DFT results

The band of the Si-O stretch of OH bonded to Si (mixed with the bend of OH bonded to Si; motion of the slab's own bonds; 5 modes per cell) at the reacting site before the step O-SiMe3* + SiCl4 → O-SiCl3* + SiMe3Cl (earlier: SiMe3(NMe2) binds at O-H and loses NMe2 as HNMe2) on α-cristobalite SiO2(101) surface with 4.9 single silanol groups per nm² (1.6 nm² supercell) was studied in HSE06-D3(BJ) (remark: such values missed their lab check in r2SCAN+rVV10), where its intensity-weighted band center in the harmonic approximation equals 924 cm⁻¹.